(001)-oriented monoclinic Ru$_2$PdPt surface (P2/m), sites: 2 by the study of adsorption in the RPA (on RPBE's orbitals and structures) → energy of on-top H relative to its most favourable other adsorption site in the random phase approximation 0.14 eV, RPA energy of atop CO relative to its most stable non-atop site -0.14 eV
(0001)-oriented rhombohedral Ru$_3$Pt$_2$ surface (R3m), sites: 2 by the study of adsorption in the RPA (on RPBE's orbitals and structures) → energy of on-top H relative to its most favourable other adsorption site in the random phase approximation -0.03 eV, RPA energy of atop CO relative to its most stable non-atop site -0.29 eV